DFT results

compound & space group & method & result & experiment \\
\hline
AgI (silver iodide) & P6$_{3}$/mmc, no. 194 & DFT-r2SCAN & theoretical density 6.71 g cm⁻³; cohesive energy (E$_{coh}$) 2.33 eV atom⁻¹ & AgI (phase not stated): density 5.7 g/cm³ (298 K), cohesive energy 108.5 kcal/mol (298 K) \\
LiNiAl$_{2}$ & P6$_{3}$/mmc, no. 194 & DFT-r2SCAN & theoretical density 3.61 g cm⁻³; ΔE vs. competing phases 128 meV/atom; cohesive energy (E$_{coh}$) 3.71 eV atom⁻¹; DOS at the Fermi level 0.26 per eV per atom & - \\
Ba$_{4}$Ti$_{3}$GeO$_{12}$ & R3m, no. 160 & DFT-r2SCAN & theoretical density 6.28 g cm⁻³; ΔE vs. competing phases 39 meV/atom; cohesive energy (E$_{coh}$) 6.15 eV atom⁻¹ & - \\
Bi2S3 & Pnma & r²SCAN+rVV10 & theoretical density 6.72 g cm⁻³; ΔE vs. competing phases 25 meV/atom; cohesive energy (E$_{coh}$) 3.29 eV atom⁻¹ & Bi2S3 (bismuthinite, Pnma): density 6.81 g/cm³ (calculated from cell, X-ray) \\
MgAu$_{2}$ & Cmcm, no. 63 & DFT-r2SCAN & theoretical density 13.31 g cm⁻³; ΔE vs. competing phases 4 meV/atom; cohesive energy (E$_{coh}$) 3.33 eV atom⁻¹; DOS at the Fermi level 0.26 per eV per atom & - \\
BaAu2GeSe4 & I222 & r²SCAN+rVV10 & theoretical density 6.94 g cm⁻³; ΔE vs. competing phases 13 meV/atom; cohesive energy (E$_{coh}$) 3.86 eV atom⁻¹ & - \\
BeSbHBO4(OH) & P1 & r²SCAN+rVV10 & theoretical density 4.20 g cm⁻³; ΔE vs. competing phases 81 meV/atom; cohesive energy (E$_{coh}$) 5.07 eV atom⁻¹ & - \\
LaYSi$_{4}$ & P6/mmm, no. 191 & DFT-r2SCAN & theoretical density 4.64 g cm⁻³; DOS at the Fermi level 0.432 per eV per atom & - \\